First-principles data

crystal  space group  lab value  theory  result
MgAuGa  No. 62  -  r²SCAN  mass density 8.93 g cm⁻³; E_hull (compound itself excluded from the hull) -30 meV per atom; atomisation energy per atom 3.10 eV per atom; electronic density of states at the Fermi level N(EF) 0.30 per eV per atom
CsNdTeSe  R3m  -  r²SCAN  mass density 5.24 g cm⁻³; E_hull (compound itself excluded from the hull) 13 meV per atom
MnSiTe3  No. 148  -  r²SCAN  mass density 5.23 g cm⁻³; E_hull (compound itself excluded from the hull) 5 meV per atom; atomisation energy per atom 3.24 eV per atom; electronic density of states at the Fermi level N(EF) 0.43 per eV per atom
MgSiF6  No. 148  -  r²SCAN  mass density 3.10 g cm⁻³; E_hull (compound itself excluded from the hull) -58 meV per atom; atomisation energy per atom 5.04 eV per atom
Pb5Sn5Se9S  Cm  -  vdW-DF3-opt2  mass density 7.15 g cm⁻³
Ba3(PO4)2  No. 166  density 5.25 g/cm³  r²SCAN  mass density 5.22 g cm⁻³; E_hull (compound itself excluded from the hull) -144 meV per atom; atomisation energy per atom 5.89 eV per atom
MgPd3Sb8  R-3  -  r²SCAN  mass density 7.46 g cm⁻³; atomisation energy per atom 3.08 eV per atom; electronic density of states at the Fermi level N(EF) 0.623 per eV per atom
KLiNb2O4  No. 166  -  r²SCAN  mass density 5.53 g cm⁻³; atomisation energy per atom 5.77 eV per atom